First-principles data

r²SCAN run on HfZr3N2 (space group P-3m1), (10-11) surface finished: surface energy = 1.9 J/m2
r2SCAN+rVV10 run on Bi2Ca4O9 (space group #165) finished: bulk modulus = 114 GPa
Meep, on r2SCAN run on NiTb2Si2 (space group #12) finished: wire-grid extinction ratio at 365 nm = 29.0 dB, wire-grid transmittance at 365 nm = 65 %
GGA-PBEsol run on CrNbGe (space group #189), (11-21) surface plane, spin-restricted finished: surface energy = 2.3 J/m2
r²SCAN run on Zn4TeSe3 (space group #121) finished: magnetic moment = 0.0 μB/atom
r²SCAN run on Ir3Th7 (space group #186) finished: density = 13.18 g/cm³, energy above competing phases = -50 meV/atom, cohesive energy = 7.00 eV/atom, states at Fermi level = 1.06 per eV per atom
r2SCAN0, of the electrons alone, at long wavelengths run on PtYF7 (space group #14) finished: birefringence = 0.007, refractive index = 1.554
r2SCAN, for the best-conducting or the mean polarisation run on SnCoHo (space group #62) (remark: above a zero of ε1 at 0.16 eV that is too damped to count) finished: energy of the lowest plasmon for the best-conducting or the mean polarisation = 14.87 eV